Calculated properties

## unsupported 8-cation-layer (101) slab cleaved from ferroelectric o-HfO₂ (Pca21), bulk P ∥ c, 1×2 cell, 1 × [F⁻(ads) on the +P face, substitutional F_O on the −P face] per 73 Å² cell
r²SCAN+rVV10 results
remark: not checked against measurements
average bond length d_avg in cation layer 1 counted from the face on the positive side of the polarization: 2.059 angstrom
average bond length d_avg in cation layer 2 counted from the face on the positive side of the polarization: 2.117 angstrom
average bond length d_avg in cation layer 3 counted from the face on the positive side of the polarization: 2.128 angstrom
average bond length d_avg in cation layer 4 counted from the face on the positive side of the polarization: 2.127 angstrom
average bond length d_avg in cation layer 5 counted from the face on the positive side of the polarization: 2.126 angstrom
average bond length d_avg in cation layer 6 counted from the face on the positive side of the polarization: 2.130 angstrom

## a free-standing (111) film of 5 cation layers cut from monoclinic (P21/c) Hf0.5Zr0.5O2, Hf and Zr in alternate planes, with 4 H2O taken up on each face per 49 Å² cell
r²SCAN+rVV10 results
remark: not checked against measurements; sensitive to the arrangement of H
average bond length d_avg in cation layer 1 counted from the side where the vacuum level is higher: 2.136 angstrom
average bond length d_avg in cation layer 2 counted from the side where the vacuum level is higher: 2.131 angstrom
average bond length d_avg in cation layer 3 counted from the side where the vacuum level is higher: 2.133 angstrom
average bond length d_avg in cation layer 4 counted from the side where the vacuum level is higher: 2.131 angstrom
average bond length d_avg in cation layer 5 counted from the side where the vacuum level is higher: 2.137 angstrom